Computed values

D4-ordered AgSbTe2, (1 1 0) face, 6.0 Å film by hybrid DFT (HSE06) -> calculated E_g^dir 1.198 eV
ordered Cd0.2Hg0.2Zn0.6Te (space group Cm, monoclinic), (0 1 0) face, 4.4 Å film by PBEsol+D3(BJ) -> calculated E_g^dir 2.174 eV
ordered In0.6Ga0.4P (space group Imm2, orthorhombic), (0 1 0) face, 10.1 Å film by DFT-LDA -> calculated E_g^dir 1.012 eV
Ag2CuPS4 (space group I-4, tetragonal), (1 0 0) face, 5.5 Å film by HSE03 -> calculated E_g^dir 2.789 eV
Cs3Ag2Cl3Br2 (space group I4/mmm, tetragonal) by DFT (PBEsol) -> calculated E_g^dir 2.461 eV
BeCdSSe (space group P3m1, trigonal), (11-20) face, 13.3 Å film by HISS -> calculated E_g^dir 2.862 eV
ScCuSe2 (space group P3m1, trigonal), (11-20) face, 15.5 Å film by DFT (PBEsol) -> calculated E_g^dir 0.967 eV
InAlPSb (space group Cc), (010) surface, 12.7 Å film by GW (G0W0@r2SCAN) -> calculated E_g^dir 2.205 eV